Task: estimate the HSE06 on r2SCAN geometries result for an In atom (bonded to 5 O; to 6 O without the defect; 3.11 Å from the defect) at interstitial H (charge +1; as a hydroxyl; nearest metals In at 2.6 Å, In at 2.7 Å, Zn at 2.8 Å, Zn at 3.0 Å and In at 3.1 Å) in amorphous InGaZnO4 of low density (5.53 g/cm³) (remark: such values missed their lab check, which had only other elements; a learned potential made the glass).
Answer: ¹¹⁵In C_Q 259 MHz

Q: What does HSE06 on r2SCAN geometries give for an In atom (bonded to 5 O; to 6 O without the defect; 2.64 Å from the defect) at an O vacancy (charge 0; the missing O was bonded to 3 In and 1 Ga; nearest metals In at 2.1 Å, In at 2.1 Å, Ga at 2.2 Å, In at 2.4 Å and In at 2.6 Å) in amorphous phase of In-Ga-Zn-O with 3:1:1 cation stoichiometry (remark: such values missed their lab check, which had only other elements; a learned potential made the glass; it may ionize in a larger cell)?
A: The ¹¹⁵In C_Q is -150 MHz.

Q: What does HSE06 on r2SCAN geometries give for an In atom (bonded to 5 O at 2.08 to 2.17 Å) in amorphous phase of In-Ga-Zn-O with 2:2:1 cation stoichiometry (pristine, quenched model 6) (remark: such values missed their lab check, which had only other elements; a learned potential made the glass)?
A: The ¹¹⁵In C_Q is 188 MHz.

Q: What does LAK on r2SCAN geometries give for an In atom (bonded to 6 O at 2.08 to 2.54 Å) in amorphous phase of In-Ga-Zn-O with 5:1:3 cation stoichiometry (pristine, quenched model 3) (remark: such values missed their lab check, which had only other elements; a learned potential made the glass)?
A: The ¹¹⁵In C_Q is 266 MHz.

Q: What does HSE06 on r2SCAN geometries give for an In atom (bonded to 5 O; 3.40 Å from the defect) at interstitial H (charge -1; as H on metal; nearest metals Zn at 1.7 Å, Ga at 1.8 Å, In at 2.6 Å, Ga at 3.2 Å and Zn at 3.2 Å) in amorphous phase of In-Ga-Zn-O with 3:1:2 cation stoichiometry (remark: such values missed their lab check, which had only other elements; a learned potential made the glass; usually not the lowest form at this charge)?
A: The ¹¹⁵In C_Q is -311 MHz.

Q: What does DFT (r2SCAN) give for an In atom (with a share of the trapped electrons; neighbours O at 2.21, 2.24, 2.27, 2.37, 2.39 and 2.41 Å; nearest metal In at 2.86 Å; 3.55 Å from the defect) at an O vacancy holding one H (charge -1; as H on metal; the missing O was bonded to 2 In and 1 Zn; nearest metals In at 2.0 Å, Zn at 2.3 Å, In at 2.5 Å, Ga at 2.8 Å and Ga at 3.4 Å) in amorphous phase of In-Ga-Zn-O with 3:2:1 cation stoichiometry (remark: such values missed their lab check, which had only other elements; a learned potential made the glass; it may ionize in a larger cell; metals trap two of the electrons, and in HSE06 such forms are almost never as stable as charge +1; the sign means little, as η is near 1)?
A: The ¹¹⁵In C_Q is 144 MHz and the EFG asymmetry parameter η is 0.90.

Task: estimate the HSE06 on r2SCAN geometries result for an In atom (bonded to 6 O; 3.72 Å from the defect) at an O vacancy holding one H (charge +1; as H on metal; the missing O was bonded to 4 Zn; nearest metals Zn at 1.7 Å, Zn at 2.0 Å, Zn at 2.4 Å, Zn at 2.6 Å and Zn at 3.4 Å) in amorphous In-Zn-O with In:Zn = 1:3 (remark: such values missed their lab check, which had only other elements; a learned potential made the glass; includes a lasting rearrangement of the glass).
Answer: ¹¹⁵In C_Q -135 MHz

Q: What does DFT (r2SCAN) give for an In atom (bonded to 6 O at 2.12 to 2.33 Å) in amorphous In-Ga-Zn oxide (In:Ga:Zn = 1:1:4) (defect-free, quenched sample 2) (remark: such values missed their lab check, which had only other elements; a learned potential made the glass)?
A: The ¹¹⁵In C_Q is -148 MHz and the EFG asymmetry parameter η is 0.53.

Task: estimate the LAK on r2SCAN geometries result for an In atom (bonded to 4 O and 1 H; to 5 O without the defect; 1.98 Å from the defect) at interstitial H (charge -1; as H on metal; nearest metals In at 1.9 Å, In at 2.0 Å, Ga at 3.2 Å, Ga at 3.3 Å and In at 3.3 Å) in amorphous phase of In-Ga-Zn-O with 2:1:1 cation stoichiometry (remark: such values missed their lab check, which had only other elements; a learned potential made the glass; usually not the lowest form at this charge; the sign means little, as η is near 1).
Answer: ¹¹⁵In C_Q 327 MHz

Q: What does LAK on r2SCAN geometries give for an In atom (bonded to 6 O; 3.32 Å from the defect) at an O vacancy holding one H (charge +1; as H on metal; the missing O was bonded to 1 In and 2 Ga; nearest metals Ga at 2.1 Å, Ga at 2.5 Å, In at 3.1 Å, Ga at 3.2 Å and Ga at 3.6 Å) in amorphous In-Ga-O with In:Ga = 2:1 (remark: such values missed their lab check, which had only other elements; a learned potential made the glass)?
A: The ¹¹⁵In C_Q is -225 MHz.

Q: What does HSE06 on r2SCAN geometries give for an In atom (bonded to 6 O; 3.66 Å from the defect) at interstitial H (charge -1; as H on metal; nearest metals In at 1.8 Å, In at 2.0 Å, Ga at 3.3 Å, Ga at 3.4 Å and Ga at 3.5 Å) in amorphous In-Ga-O with In:Ga = 3:1 (remark: such values missed their lab check, which had only other elements; a learned potential made the glass; usually not the lowest form at this charge; includes a lasting rearrangement of the glass)?
A: The ¹¹⁵In C_Q is 199 MHz.

Q: What does HSE06 on r2SCAN geometries give for an In atom (bonded to 5 O; to 6 O without the defect; 2.55 Å from the defect) at an O vacancy holding one H (charge +1; as H on metal; the missing O was bonded to 1 In, 1 Ga and 2 Zn; nearest metals Ga at 1.8 Å, Zn at 2.0 Å, Zn at 2.4 Å, In at 2.6 Å and Zn at 3.5 Å) in amorphous phase of In-Ga-Zn-O with 2:1:3 cation stoichiometry (remark: such values missed their lab check, which had only other elements; a learned potential made the glass)?
A: The ¹¹⁵In C_Q is 259 MHz.